Calculated properties

r2SCAN run on orthorhombic strontium hafnate (No. 62) finished: magnetic moment = 0.00 μ_B/atom
r2SCAN run on spinel ZnSc2O4 finished: magnetic moment = 0.00 μ_B/atom
r2SCAN+U run on monoclinic Fe3Ge2O8 (No. 14) finished: magnetic moment = 0.31 μ_B/atom
r2SCAN run on triclinic Ga3Si6P3N16 (No. 1) finished: magnetic moment = 0.00 μ_B/atom
r2SCAN0 run on orthorhombic K2HfO3 (No. 26) finished: magnetic moment = 0.00 μ_B/atom
r2SCAN+rVV10 run on cubic Li2BeGe (No. 216) finished: magnetic moment = 0.00 μ_B/atom
r2SCAN run on rhombohedral BiGeTe3 (No. 148) finished: magnetic moment = 0.00 μ_B/atom
PBEsol run on cubic thallium monosulfide (TlS) (No. 225) finished: magnetic moment = 0.00 μ_B/atom
r2SCAN run on Sr2Zr7O16 (P-1) finished: magnetic moment = 0.00 μ_B/atom
r2SCAN run on CaPtGa (Pnma) finished: magnetic moment = 0.00 μ_B/atom
r2SCAN run on cubic SrNbO3 finished: magnetic moment = 0.00 μ_B/atom
r2SCAN run on tetragonal AgMnSe2 (No. 122) finished: magnetic moment = 1.00 μ_B/atom